Calculated properties

Q: What does HSE give for SrGa2Sn4 in Amm2?
A: The net moment is 0.0 μB/atom.

Q: What does r²SCAN give for Hf₂NiIr₄Pt in #123?
A: The net moment is 0.0 μB/atom.

Q: What does r²SCAN+rVV10 give for NaLiSn in P63/mmc?
A: The net moment is 0.0 μB/atom.

Task: estimate the r²SCAN result for CaRuN in #131 (remark: the magnetic order is undecided).
Answer: net moment 0.0 μB/atom

Task: estimate the HSE result for Na₂Pd(CN)₄ in #82.
Answer: net moment 0.0 μB/atom

Task: estimate the HSE result for InS in P42/m.
Answer: net moment 0.0 μB/atom

Q: What does r²SCAN give for rock-salt EuS?
A: The net moment is 3.5 μB/atom.
In the lab, EuS (Fm-3m) shows a saturation moment per atom of 3.45 μB.

Q: What does r²SCAN+rVV10 give for nevskite (BiSe) in P-3m1?
A: The net moment is 0.0 μB/atom.

Task: estimate the r²SCAN+rVV10 result for NaTl2YCl6 in Fm-3m.
Answer: net moment 0.0 μB/atom

Task: estimate the r²SCAN+rVV10 result for AgMgF₃ in #148.
Answer: net moment 0.0 μB/atom

Q: What does GGA-PBEsol give for Hf₃Mo₃BeAs₂ in #189?
A: The net moment is 0.0 μB/atom.

Task: estimate the r²SCAN result for Sc4Se5 in I4/m.
Answer: net moment 0.0 μB/atom